Calculated properties

Calculations on Cu₃Au₃Nb₂Te₈ [R3m, rhombohedral] (temperature: 300) with r²SCAN yield a lattice thermal conductivity in its best direction at 300 K by the Boltzmann equation in r2SCAN of 2.07 W/(m K), a mean lattice thermal conductivity with one isotope of each element at 300 K by the Boltzmann equation in r2SCAN of 1.99 W/(m K), a share of the heat-carrying phonons' scattering that is by four-phonon collisions at 300 K by the Boltzmann equation in r2SCAN of 9.0 %, a free path beyond which half of the heat is carried at 300 K by the Boltzmann equation in r2SCAN of 113.9 nm, a lattice thermal conductivity along a at 300 K by the Boltzmann equation in r2SCAN of 1.94 W/(m K) and a lattice thermal conductivity along b at 300 K by the Boltzmann equation in r2SCAN of 1.94 W/(m K).
Calculations on Li₂CuVSe₄ [P-42m, tetragonal] (temperature: 300) with r²SCAN yield a lattice thermal conductivity in its best direction at 300 K by the Boltzmann equation in r2SCAN of 7.12 W/(m K), a mean lattice thermal conductivity with one isotope of each element at 300 K by the Boltzmann equation in r2SCAN of 3.84 W/(m K), a share of the heat-carrying phonons' scattering that is by four-phonon collisions at 300 K by the Boltzmann equation in r2SCAN of 31.2 %, a free path beyond which half of the heat is carried at 300 K by the Boltzmann equation in r2SCAN of 53.3 nm, a lattice thermal conductivity along a at 300 K by the Boltzmann equation in r2SCAN of 2.11 W/(m K) and a lattice thermal conductivity along b at 300 K by the Boltzmann equation in r2SCAN of 2.11 W/(m K).
Calculations on RbSnBi [P6₃mc, hexagonal] with r²SCAN yield a lattice thermal conductivity in its best direction at 300 K by the Boltzmann equation in r2SCAN of 1.61 W/(m K).
Calculations on LiBe₂BO₄ [Pmn2₁, orthorhombic] (temperature: 300) with r²SCAN yield a lattice thermal conductivity in its best direction at 300 K by the Boltzmann equation in r2SCAN of 76.26 W/(m K), a mean lattice thermal conductivity with one isotope of each element at 300 K by the Boltzmann equation in r2SCAN of 70.23 W/(m K), a share of the heat-carrying phonons' scattering that is by four-phonon collisions at 300 K by the Boltzmann equation in r2SCAN of 2.8 %, a free path beyond which half of the heat is carried at 300 K by the Boltzmann equation in r2SCAN of 119.5 nm, a lattice thermal conductivity along a at 300 K by the Boltzmann equation in r2SCAN of 64.78 W/(m K) and a lattice thermal conductivity along b at 300 K by the Boltzmann equation in r2SCAN of 62.54 W/(m K).